| crystal | symmetry | system | theory | remark | result |
|---|---|---|---|---|---|
| ZB gallium arsenide | - | Mg_Ga–As_Ga complex, charge +1, atom: As with 3 Ga at 2.42 to 2.43 Å and 1 Mg at 2.53 Å, 2.5 Å from the defect | HSE06 ΔSCF on r²SCAN geometries | such values missed their lab check; one k-point can split like atoms by about 0.3 eV | change in arsenic 3d binding energy from its perfect-crystal value -0.32 eV |
| Ru | P63/mmc | randomly placed Ta atoms on Ru sites, 3.1 per 100 lattice sites | r²SCAN on PBEsol geometries | - | Fermi-level DOS per atom 0.77 states/(eV atom) |
| wurtzite aluminum nitride | P63mc | point defect K_Al, net spin 1 μB at charge -1 and 0 μB at charge -2 | HISS | such values missed their lab check | ΔE_rel at q = -1, initial geometry q = -2 0.96 eV; Huang–Rhys factor S for relaxation in charge state -1 from the geometry of charge state -2 20; effective vibrational energy ħΩ of the charge -1 state along the -1/-2 configuration coordinate 43 meV; ΔE_rel at q = -2, initial geometry q = -1 1.00 eV; Huang–Rhys factor S for relaxation in charge state -2 from the geometry of charge state -1 19; effective vibrational energy ħΩ of the charge -2 state along the -1/-2 configuration coordinate 46 meV |
| hydroxylated monoclinic HfO2(001), with 7.6 bridging OH per nm² | - | F atom (bonded to Si, and to Hf of the surface) of intact adsorbed SiF4, coverage 0.95 per nm² | r²SCAN on r²SCAN+rVV10 geometries | - | ground-state QTAIM charge of F -0.81 e; Bader charge of F with the core hole (hole charge included) -0.04 e; screening electrons gained by the adsorbate with the core hole (Bader count, which overstates charge transfer) 0.17 |
| hexagonal lanthanum oxide | - | point defect Si_La, charge -1, Cs symmetry, local vibrational mode: the highest of 2, mainly a stretch of O-Si | PBEsol at r²SCAN's lattice | its lab check passed, but had no case like this; the structure may be metastable in r2SCAN | harmonic vibrational frequency 632 cm⁻¹ |
| baddeleyite (zirconia) | - | point defect Cl_O, on the O site with 3 Zr neighbours at a mean 2.09 Å, net spin 1 μB at charge +2 and 0 μB at charge +1 | DFT-r2SCAN | one charge is never the lowest (negative U); one charge would lose its carrier to a band | generalised configuration coordinate offset ΔQ between the +2 and +1 charge states 2.59 amu^½ Å; maximum atomic displacement between charge states +2 and +1 0.25 Å |
| amorphous In-Zn oxide (In:Zn = 1:5) | - | O atom (bonded to 4 Zn; 3.09 Å from the defect) at an O vacancy with one H 3.5 Å away (charge -1; as H on metal; the missing O was bonded to 1 In and 3 Zn; the metals nearest to the vacant site are In at 1.6 Å, Zn at 1.9 Å, Zn at 2.6 Å, Zn at 2.6 Å and Zn at 3.0 Å) | DFT-r2SCAN | such values missed their lab check; a learned potential made the glass; metals trap two of the electrons, and in HSE06 such forms are almost never as stable as charge +1; includes a lasting rearrangement of the glass | ¹⁷O quadrupolar coupling constant C_Q 2.73 MHz; η_Q 0.40 |
| c-silicon | - | Ga_Si–Al_Si complex, net spin 1 μB at charge -1 and 0 μB at charge -2 | DD-r²SCAN | the pair isn't bound at some charges; such values missed their lab check | luminescence band width at 0 K for capture of a hole by the defect with charge -2 0.16 eV |
| amorphous In2O3 (a-In2O3) | - | O atom (bonded to 4 In at 2.13 to 2.23 Å), defect-free, quenched sample 7 | HSE06 on r²SCAN geometries | such values missed their lab check; a learned potential made the glass | ¹⁷O quadrupolar coupling constant C_Q 1.29 MHz |
| wurtzite ZnO(10-10) fluorinated to 11.9 F/nm² | - | surface F atom (bonded to 3 Zn; 1.2 Å below the adsorbate-free surface's top heavy atom; one of 2 alike) beside reacted HBr (split into Br (on Zn) and H (on O)), coverage 0.75 per nm² | r²SCAN+rVV10 | the surface is metastable, as it has a lower form; other products may be lower | minimum F–Zn bond length 1.99 Å; longest F–Zn bond 2.18 Å |
| pristine α-Al2O3(0001) | - | O atom (bonded to C and Ti, and to Al of the surface; one of 3 alike) of intact adsorbed Ti(OMe)4, coverage 0.73 per nm² | HSE06 ΔSCF on r²SCAN+rVV10 geometries | its lab check passed, but had no case like this | O 1s binding energy (referenced to the vacuum level of the adsorbate-free surface, calibrated to one measured line) 537.49 eV; binding energy offset of the oxygen 1s photoemission peak from the substrate's own peak 2.26 eV |
| α-gallium nitride | - | Si_Ga–Mn_Ga complex, charge +1, Cs symmetry, local vibrational mode: the highest of 8, mainly a stretch of N-Si | HSE06 at r²SCAN's lattice | - | harmonic vibrational frequency 809 cm⁻¹ |
| amorphous multicomponent oxide with In, Ga and Zn cations in a mole ratio of 1:3:6 | - | Ga atom (with a share of the trapped electrons; neighbours O at 1.86, 1.87 and 1.96 Å; nearest metal Zn at 2.46 Å; 1.39 Å from the defect) at an O vacancy (charge 0; the missing O was bonded to 1 Ga and 3 Zn; nearest metals Ga at 1.4 Å, Zn at 1.7 Å, Zn at 1.8 Å, Zn at 2.5 Å and Zn at 3.5 Å) | HSE06 on r²SCAN geometries | such values missed their lab check; a learned potential made the glass | ⁷¹Ga C_Q -19.1 MHz; η_Q 0.67 |
| Os2Al3 | I4/mmm | substrate-free layer, 1.32 nm thick, parallel to the (110) plane, 6 atomic layers, 300 K, current along [1-1-1] | DFT-r2SCAN | not checked against measurements | ballistic Landauer conductance per unit width at μ − E_F = -0.2 eV 7.77 G₀/nm; ballistic Landauer conductance per unit width at μ − E_F = -0.1 eV 7.86 G₀/nm; ballistic Landauer conductance per unit width at μ − E_F = +0.1 eV 5.74 G₀/nm; ballistic Landauer conductance per unit width at μ − E_F = +0.2 eV 5.25 G₀/nm |
| the aqueous cleavage of the Sn-O bond of Sn(CH3)(OH)2-OSn(OH)2CH3 (a cluster model of a tin-oxo resist) by HO2⁻ (keeping its O-O bond) | - | 3 further explicit waters, etchant at 1 mol/L, an alternative to the lowest path found, a path on which the metal first binds the new group | PBE0-D3(BJ)/SMD//B3LYP-D4 | this method missed its lab check; the metal has fewer neighbors than in many solids, so may react far more easily than its film; the metal may hold too few waters; ωB97M-V's barriers on metals are below measured ones; forms with a further bridge, which can be much lower, were left out | overall free-energy barrier ΔG‡ (25 °C, largest climb from the reactants or any earlier minimum) 33.9 kJ mol⁻¹ |
| titanium silicon carbide | P63/mmc | bound H–vacancy pair, with the vacancy on the C site,, H next to 6 Ti | DFT-r2SCAN | - | shortest hydrogen-titanium distance 2.11 Å; distance from H to the nearest ideal C lattice site (vacant) 0.08 Å |